With Boltzmann equation in r2SCAN+rVV10, we obtain for Th6PtC4 (C2/m) (temperature: 300) (remark: without scattering by electrons; metallic, and in good metals electrons carry most of the heat; the lattice part leaves out scattering by electrons, so may be too high) a mean phonon thermal conductivity κph at room temperature calculated using r2SCAN with van der Waals corrections of 1.4 W/m-K, a 300 K lattice thermal conductivity (LTC) in the lowest-κ direction from r2SCAN Boltzmann transport calculations of 1.16 W/m-K and a κL anisotropy (max/min) at room temperature from the r²SCAN phonon BTE of 1.33. With Boltzmann equation in r2SCAN+rVV10, we obtain for CuIn2AsTe2 (I-4m2) (temperature: 300) a mean phonon thermal conductivity κph at room temperature calculated using r2SCAN with van der Waals corrections of 8.7 W/m-K, a 300 K lattice thermal conductivity (LTC) in the lowest-κ direction from r2SCAN Boltzmann transport calculations of 6.62 W/m-K, a κL anisotropy (max/min) at room temperature from the r²SCAN phonon BTE of 1.47, an average frequency-normalised phonon linewidth at room temperature (Boltzmann transport, r2SCAN) of 1.38 % and a coherence fraction κC/(κP + κC) at room temperature from r2SCAN BTE calculations of 0.89 %. Calculations on Y4AuTe3 (R-3m) (temperature: 300) with Boltzmann equation in r2SCAN+rVV10 (remark: without scattering by electrons; metallic, and in good metals electrons carry most of the heat; the lattice part leaves out scattering by electrons, so may be too high) yield a mean phonon thermal conductivity κph at room temperature calculated using r2SCAN with van der Waals corrections of 4.3 W/m-K, a 300 K lattice thermal conductivity (LTC) in the lowest-κ direction from r2SCAN Boltzmann transport calculations of 4.15 W/m-K and a κL anisotropy (max/min) at room temperature from the r²SCAN phonon BTE of 1.14. With Boltzmann equation in r2SCAN+rVV10, we obtain for MgAlCrS4 (Pnma) (temperature: 300) (remark: without scattering by spins) a mean phonon thermal conductivity κph at room temperature calculated using r2SCAN with van der Waals corrections of 8.11 W/m-K, a 300 K lattice thermal conductivity (LTC) in the lowest-κ direction from r2SCAN Boltzmann transport calculations of 5.25 W/m-K and a κL anisotropy (max/min) at room temperature from the r²SCAN phonon BTE of 1.88. Calculations on Mg3ZnS4 (Pmn21) (temperature: 300) with Boltzmann equation in r2SCAN+rVV10 yield a mean phonon thermal conductivity κph at room temperature calculated using r2SCAN with van der Waals corrections of 13.52 W/m-K, a 300 K lattice thermal conductivity (LTC) in the lowest-κ direction from r2SCAN Boltzmann transport calculations of 11.93 W/m-K, a κL anisotropy (max/min) at room temperature from the r²SCAN phonon BTE of 1.20, an average frequency-normalised phonon linewidth at room temperature (Boltzmann transport, r2SCAN) of 0.85 % and a coherence fraction κC/(κP + κC) at room temperature from r2SCAN BTE calculations of 1.46 %. Calculations on MgCdSe2 (Pna21) (temperature: 300) with Boltzmann equation in r2SCAN+rVV10 yield a mean phonon thermal conductivity κph at room temperature calculated using r2SCAN with van der Waals corrections of 4.25 W/m-K, a 300 K lattice thermal conductivity (LTC) in the lowest-κ direction from r2SCAN Boltzmann transport calculations of 3.91 W/m-K, a κL anisotropy (max/min) at room temperature from the r²SCAN phonon BTE of 1.21, an average frequency-normalised phonon linewidth at room temperature (Boltzmann transport, r2SCAN) of 1.22 % and a coherence fraction κC/(κP + κC) at room temperature from r2SCAN BTE calculations of 2.34 %. Calculations on Y2CuSe (R-3m) (temperature: 300) with Boltzmann equation in r2SCAN+rVV10 (remark: without scattering by electrons or spins; metallic, and in good metals electrons carry most of the heat; the lattice part leaves out scattering by electrons, so may be too high) yield a mean phonon thermal conductivity κph at room temperature calculated using r2SCAN with van der Waals corrections of 5.49 W/m-K, a 300 K lattice thermal conductivity (LTC) in the lowest-κ direction from r2SCAN Boltzmann transport calculations of 5.11 W/m-K and a κL anisotropy (max/min) at room temperature from the r²SCAN phonon BTE of 1.22. Calculations on Zn2SiTe4 (I-4) (temperature: 300) with Boltzmann equation in r2SCAN+rVV10 yield a mean phonon thermal conductivity κph at room temperature calculated using r2SCAN with van der Waals corrections of 5.41 W/m-K, a 300 K lattice thermal conductivity (LTC) in the lowest-κ direction from r2SCAN Boltzmann transport calculations of 4.06 W/m-K, a κL anisotropy (max/min) at room temperature from the r²SCAN phonon BTE of 1.50, an average frequency-normalised phonon linewidth at room temperature (Boltzmann transport, r2SCAN) of 0.80 % and a coherence fraction κC/(κP + κC) at room temperature from r2SCAN BTE calculations of 1.00 %.